DFT results

According to PBEsol on HSE06 geometries, a substitutional Cd atom (Cd_Si) in c-Si (charge 0, spin 1, about C3v symmetry, nucleus: Si with 4 Si at 2.33 to 2.36 Å, 4.71 Å from the atom with the most spin, mean of 3 alike) (remark: the ground state is unsure; the isotropic part lacks core polarization) has a ²⁹Si Fermi contact term of -1.81 MHz and an axial component b of the ²⁹Si hyperfine tensor (A∥ = a + 2b) of -1.07 MHz.